First-principles data

NbMo2Se6 (Cm) by r2SCAN+D3(BJ)-ATM → DOS within ~0.2 eV of EF 0.389 states/eV per atom
Au1 Zr1(110) slab (P4/nmm), 12.4 Å film by DFT-HSE06 → DOS within ~0.2 eV of EF 0.554 states/eV per atom
Sc6IrAs2 (P-62m) by DFT (LDA) → DOS within ~0.2 eV of EF 1.292 states/eV per atom
Co3 Sn4(10-11) slab (R-3m), 10.3 Å film by optPBE-vdW → DOS within ~0.2 eV of EF 0.970 states/eV per atom
Cu2 Ge1 Pd6(10-10) slab (P-62m), 12.5 Å film by DFT-r2SCAN → DOS within ~0.2 eV of EF 0.423 states/eV per atom
Ni1 Ru4(001) slab (Immm), 13.1 Å film by vdW-DF-cx → DOS within ~0.2 eV of EF 1.146 states/eV per atom
Cu1 Hf1 Pd2 (P4/mmm) by DFT-HSE06 → DOS within ~0.2 eV of EF 0.229 states/eV per atom, Fermi velocity averaged over the Fermi surface 8.597 10⁵ m/s
Al2 Cu3 Hf2 Ni1(11-20) slab (P3m1), 8.3 Å film by DFT-HSE06 → DOS within ~0.2 eV of EF 0.541 states/eV per atom
Mo2 V2 W1(0001) slab (R-3m), 17.7 Å film by MS-B86bl → DOS within ~0.2 eV of EF 0.737 states/eV per atom
Zr6AlO (R-3), (11-20) surface, 4.2 Å film by HISS → DOS within ~0.2 eV of EF 0.770 states/eV per atom
ZrTaC (C2/m), (110) surface, 12.1 Å film by AM05 → DOS within ~0.2 eV of EF 0.737 states/eV per atom
Al2 Ba1 Pt2(100) slab (P4/nmm), 4.4 Å film by DFT-r2SCAN → DOS within ~0.2 eV of EF 0.371 states/eV per atom
Mo1 Ta1 W2 (Imm2) by vdW-DF3-opt1 → DOS within ~0.2 eV of EF 0.393 states/eV per atom, Fermi velocity averaged over the Fermi surface 7.847 10⁵ m/s
RhCoAl2 (Fm-3m), (110) surface, 16.4 Å film by DFT-HSE06 → DOS within ~0.2 eV of EF 0.203 states/eV per atom
MgPd2Ag6 (C2/m), (001) surface, 18.0 Å film by DFT-r2SCAN (remark: doubtful) → DOS within ~0.2 eV of EF 0.246 states/eV per atom
In1 Te4 Y5, thin film exposing the (001) face, about 9 Å thick (on the ordered crystal's own axes), with Ga for the outermost In by BEEF-vdW → DOS within ~0.2 eV of EF 0.405 states/eV per atom